DFT results

| formula | symmetry | functional | longest Ru–neighbour distance in the first coordination sphere [Å] |
|---|---|---|---|
| Hf11Ru | Immm | DFT-r2SCAN | 2.902 |